{"compound": "CCHCHCC adsorbed on Mo(110)", "method": "rev-vdW-DF2", "net atoms-in-molecules (AIM) charge of the adsorbate [e]": -2.11, "adsorption-induced work function change at a coverage of one adsorbate per 1.12 nm² [eV]": -0.27, "top harmonic vibrational frequency of the adsorbed species [cm-1]": 3046}
{"compound": "gaseous Mo(C5Me5)(CH2SiMe3)O2 (CH2SiMe3 has SMILES C[Si](C)(C)[CH2-])", "system": "from the crystal with space group Pnma, 4 formula units per primitive cell, hypothetical packing copied from the W analogue", "method": "rev-vdW-DF2", "molecular dipole moment [D]": 4.95, "Mo-O bond length (avg.) [Å]": 1.725, "Mo-C bond length (avg.) [Å]": 2.401}
{"compound": "o-HfO2", "space_group": "#29", "system": "tantalum on the hafnium site (Ta_Hf), total magnetization (μB): 1 for q = -2, 0 for q = -3, metastable minimum for q = -3", "method": "DD-r²SCAN", "remark": "one charge is never the lowest (negative U)", "offset ΔQ of the potential energy curve minima for charge states -2 and -3 [amu^½ Å]": 9.05, "peak atomic displacement for the -2/-3 charge-state pair [Å]": 0.52}
{"compound": "gaseous Ti(vinyl)Cl3⁺", "system": "doublet, rearranged, cation of: trichloro(vinyl)titanium", "method": "ωB97X-D3(BJ)", "shortest Ti–C interatomic distance [Å]": 2.438, "shortest Ti–Cl interatomic distance [Å]": 2.146}
{"compound": "cyclic adsorbate cyclo[CH2CH2CH2CH2CH2] on a Rh(211) slab", "method": "RPBE//rev-vdW-DF2", "remark": "the same calculation in rev-vdW-DF2 missed its lab check", "adsorption energy (negative values indicate binding) [eV]": 0.26, "E_form using CH4 gas and H2 gas as references [eV]": 4.36}
{"compound": "clean Ge(001)-(2×1)", "system": "reaction Si3H8(g) → Si2H5* + SiH3* (dissociative adsorption; the two halves go to facing atoms of two dimer rows) at whichever two nearby dimer atoms give the lowest path (bare Ge and bare Ge), 2.56 nm² simulation cell", "method": "RPBE//r²SCAN+rVV10", "remark": "not checked against measurements", "ΔE_ads before reaction (negative if bound) [eV]": 0.29, "reaction energy relative to the separated reactants [eV]": -0.48, "reaction energy ΔE, separated reactants → product, at the most favorable site found [eV]": -0.94}
{"compound": "amorphous In-Zn-O with In:Zn = 1:3", "system": "O atom (of a hydroxyl; neighbours Zn at 1.93 Å (which has 4 O), Zn at 2.06 Å (3 O), In at 2.34 Å (6 O); H at 0.983 Å; 0.98 Å from the defect) at interstitial H (charge -1; as a hydroxyl; nearest metals Zn at 2.2 Å, Zn at 2.4 Å, Zn at 2.4 Å, In at 2.6 Å and Zn at 2.7 Å)", "method": "HSE06 on r²SCAN geometries", "remark": "such values missed their lab check; a learned potential made the glass; it may ionize in a larger cell; metals trap two of the electrons, and in HSE06 such forms are almost never as stable as charge +1; includes a lasting rearrangement of the glass", "NQCC C_Q for ¹⁷O [MHz]": -5.58, "asymmetry ηQ of the quadrupole coupling tensor": 0.28}
{"compound": "ZnGaInO4", "space_group": "#10", "system": "lithium–nitrogen complex (Li_Zn–N_O), Ga and Zn ordered in rows, charge +3, spin 1/2, on the O site with 2 Ga and 2 Zn at a mean 1.99 Å, about C1 symmetry, nucleus: Zn with 4 O at 1.93 to 2.16 Å, 3.01 Å from the atom with the most spin", "method": "HSE06", "remark": "the isotropic part lacks core polarization", "principal component of A(⁶⁷Zn) with the smallest absolute value [MHz]": -0.62, "principal component of A(⁶⁷Zn) with the second-largest absolute value [MHz]": -1.32, "largest-magnitude principal value of the ⁶⁷Zn hyperfine tensor [MHz]": -1.57}
{"compound": "AlN", "system": "strontium on the aluminum site (Sr_Al), most stable geometry for each charge state", "method": "HSE06", "remark": "not checked against measurements", "defect relaxation volume in charge state -1 at EF = E_VBM [Å3]": 16.9, "trace of the relaxation volume tensor for q = -1, EF at the CBM [Å3]": 9.9, "slope of defect formation energy vs. (001) biaxial tensile strain, charge state -1, Fermi level at VBM [meV/%]": -467, "strain derivative of the defect formation energy under uniaxial tension along [100], charge state -1, Fermi level at the VBM [meV/%]": -166}
{"compound": "Ir(cyclo[CH2CHCHCHCHCH])(MeCp) adsorbed on Ir(111)", "method": "optB88-vdW//rev-vdW-DF2", "remark": "the same calculation in rev-vdW-DF2 missed its lab check", "formation energy referenced to solid Ir and gas-phase CH4 and H2 [eV]": 10.19}
{"compound": "TiN(100) surface carrying 8.4 adsorbed bromine atoms per nm², with no adsorbates beforehand", "system": "reaction HBr(g) → Br(surface) + 1/2 H2(g), in-plane supercell area: 0.71 nm2", "method": "RPBE//r²SCAN+rVV10", "remark": "not checked against measurements", "coverage-averaged reaction energy, 0 → this coverage [eV]": -0.64}
{"compound": "gas-phase dissociative ionization e⁻ + ZrCl(OMe) → ZrCl + OCH3⁺ (rearranged) + 2 e⁻", "method": "r²SCAN-D4//ωB97X-D3(BJ)", "remark": "not checked against measurements; a ground state's spin is unsure", "thermodynamic threshold (T = 0 K) [eV]": 12.43}
{"compound": "gaseous SiCl2(OSiMe3)⁻", "system": "singlet, anion of: dichloro(trimethylsiloxo)silicon", "method": "ωB97X-D3(BJ)", "Hirshfeld charge of the central Si atom [e]": 0.03, "minimum Hirshfeld atomic charge q(Cl) [e]": -0.32, "maximum Cl partial atomic charge (Hirshfeld) [e]": -0.31, "Hirshfeld charge on the trimethylsiloxo ligand [e]": -0.40}
{"compound": "amorphous SiO2 with 4.1 OH per nm²", "system": "band of the Si-O stretch of OH bonded to Si (mixed with the bend of OH bonded to Si; the higher in wavenumber of 2 such; one mode per cell) at the reacting site before the step O-H* + O-SiH3* → (O)2SiH2* + H2 (earlier: SiH3(NiPr2) binds at O-H and loses NiPr2 as HNiPr2), 1.5 nm² cell", "method": "r²SCAN+rVV10", "remark": "one small patch, and a learned potential made the glass", "average length of the bonds undergoing the stretching vibration [Å]": 1.597, "axial component of the bond's Cartesian interatomic force constant [eV/Å²]": 31.8, "assigned motion's contribution to the vibrational band [%]": 42}
{"compound": "otherwise hydrogen-covered (0001) surface of GaN in its (2 × 2) reconstruction with nitrogen adatoms", "system": "reaction Cl* → Cl(g) (desorption of a radical) at a surface Ga atom, 1.05 nm² simulation cell", "method": "r²SCAN+rVV10", "length of the Ga-Cl bond before it breaks [Å]": 2.23}
{"compound": "amorphous multicomponent oxide with In, Ga and Zn cations in a mole ratio of 1:1:4", "system": "O atom (bonded to 1 In, 1 Ga and 2 Zn; 3.50 Å from the defect) at interstitial H (charge -1; as a hydroxyl; nearest metals Zn at 2.4 Å, Zn at 2.6 Å, Zn at 2.6 Å, Ga at 2.7 Å and In at 2.7 Å)", "method": "HSE06 on r²SCAN geometries", "remark": "such values missed their lab check; a learned potential made the glass; the structure isn't a minimum in HSE06; it may ionize in a larger cell; metals trap two of the electrons, and in HSE06 such forms are almost never as stable as charge +1", "NQCC C_Q for ¹⁷O [MHz]": -2.72}